First-principles data

- (100) CaTi2WO8 surface (C2/m, #12), 10.5 Å slab: HISS conduction band minimum below the vacuum level 4.6 eV
- Mn2ZrWO8 (Cmmm), (010) surface, 10.5 Å film: DFT-HSE06 (remark: not the ground state) conduction band minimum below the vacuum level 5.2 eV
- KBiSeTe (R3m), (11-20) surface, 4.4 Å film: DFT-PBEsol conduction band minimum below the vacuum level 2.7 eV
- (100) Ag2GeO3 surface (Cmc21, #36), 9.7 Å slab: MS-PBEl conduction band minimum below the vacuum level 4.8 eV
- InSb2S4F, Ge substituting for Sb (5-fold site) in a sheet, 1 in 8: DFT-HSE06 (remark: doubtful) conduction band minimum below the vacuum level 4.8 eV
- 16H polytype of CdI2 (P63mc, #186), two-dimensional crystal, layer number N = 1: HSE06+D3 conduction band minimum below the vacuum level 3.5 eV
- Sc2Se (Pnma), (100) surface, 3.6 Å film: HSE12 (remark: doubtful) conduction band minimum below the vacuum level 3.2 eV
- (11-20) HgGeS surface (P3m1, #156), 5.3 Å slab: DFT (LDA) conduction band minimum below the vacuum level 4.5 eV
- SnGe (Pmma), (001) surface, 12.3 Å film, hydrogen-capped: DFT-r2SCAN conduction band minimum below the vacuum level 4.5 eV
- (11-20) CsRbCd2P2 surface (P-3m1, #164), 8.8 Å slab: mBEEF conduction band minimum below the vacuum level 2.3 eV
- (100) CaZrV2O8 surface (I-4m2, #119), 7.0 Å slab: DFT-HSE06 conduction band minimum below the vacuum level 4.1 eV
- (010) Ga2SSe2 surface (Cm, #8), 11.3 Å slab: rSCAN conduction band minimum below the vacuum level 4.1 eV
- (110) YLuS3 surface (Cmcm, #63), 14.3 Å slab: mBEEF conduction band minimum below the vacuum level 4.4 eV
- (11-20) SnGe4SSe4 surface (R3m, #160), 7.9 Å slab: DFT-PBEsol conduction band minimum below the vacuum level 4.1 eV
- SrGaSiH (P3m1), (11-20) surface, 4.2 Å film: HSE12 conduction band minimum below the vacuum level 2.9 eV
- KCuTe, (11-20)-cut slab, thickness ≈ 11 Å, indices referred to the ordered cell, Rb substituted for the outermost K: DFT-r2SCAN conduction band minimum below the vacuum level 2.1 eV